Simulation summary

compound	space group	system	functional	remark	result
aluminum nitride	-	Li incorporated on the Al sublattice, in the q = -2 charge state	r²SCAN	-	on-site force constant of Li along the softest direction 5.5 eV/Å²; intermediate principal on-site spring constant k_mid of lithium 6.5 eV/Å²; on-site force constant of Li along the stiffest direction 6.5 eV/Å²
BN	F-43m	interstitial Li, charge +1	HSE06	-	onsite force constant Φii of the lithium atom along any direction 29.3 eV/Å²
beta-silicon nitride	-	interstitial Li atom, in the q = +1 charge state	r²SCAN	rough, as an atom is too loosely held to be harmonic	on-site force constant of Li along the softest direction 0.6 eV/Å²; intermediate principal on-site spring constant k_mid of lithium 2.3 eV/Å²; on-site force constant of Li along the stiffest direction 2.3 eV/Å²
zinc(II) oxide	-	interstitial Li atom, in the q = +1 charge state	PBEsol	-	on-site force constant of Li along the softest direction 4.1 eV/Å²; intermediate principal on-site spring constant k_mid of lithium 6.3 eV/Å²; on-site force constant of Li along the stiffest direction 6.4 eV/Å²
monoclinic hafnium dioxide	-	Li incorporated on the Hf sublattice, in the q = -3 charge state	PBEsol	rough, as an atom is too loosely held to be harmonic	on-site force constant of Li along the softest direction 1.7 eV/Å²; intermediate principal on-site spring constant k_mid of lithium 2.5 eV/Å²; on-site force constant of Li along the stiffest direction 4.0 eV/Å²